{"formula": "monoclinic (P21/c) ZrO2 with Sr on 6.25% of the cation sites and compensating vacancies on 3.12% of the O sites", "case": "clamped to the polar phase's (001) plane at +2% biaxial strain, in its own lowest orientation, one quasi-random Zr30Sr2O62 cell", "xc": "HSE06 on r²SCAN+rVV10 geometries", "remark": "not checked against measurements; the monoclinic phase is strongly distorted", "highest occupied state relative to that of the polar Pca2_1 film (anion alignment) [eV]": 0.01, "conduction band minimum relative to that of the polar Pca21 film (aligned at the anions) [eV]": 0.00}
{"formula": "vacancy-compensated La-doped HfO₂ (monoclinic, P21/c) with 12.5% La on cation sites and 3.12% vacancies on O sites", "case": "clamped to the polar phase's (001) plane at +2% biaxial strain, in its own lowest orientation, one quasi-random Hf28La4O62 cell", "xc": "HSE06 on r²SCAN+rVV10 geometries", "remark": "not checked against measurements; the polar phase is strongly distorted", "highest occupied state relative to that of the polar Pca2_1 film (anion alignment) [eV]": 0.02, "conduction band minimum relative to that of the polar Pca21 film (aligned at the anions) [eV]": -0.09}